DFT results

DFT (r2SCAN) gives ordered Ga₀.₂₅Al₀.₇₅N (#8) (-1.5% biaxial strain in the (001) plane) a maximum distance from Ga to its first-shell neighbors of 1.942 Å and a lattice strain perpendicular to the (001) planes of 1.005 %.
evGW@r2SCAN gives KNaBa₂Br₆ (#146) (+1.5% biaxial strain in the (0001) plane, other dimensions held) a calculated min. direct gap of 7.562 eV.
DFT-LDA gives ordered Ta₁.₅Nb₂.₅Pt (#38) (+1.2% shear strain between [010] and [100]) a mean density of states in a window of roughly ±0.2 eV centred on EF of 1.087 states/eV per atom.
optB88-vdW gives BaMg₅P₄ (#164) a mh* (harmonic average over directions) of 0.294 m₀, a Voigt–Reuss–Hill shear modulus of 33.22 GPa, an E_VRH of 83.81 GPa, a c11 of 104.0 GPa and a c12 of 45.53 GPa.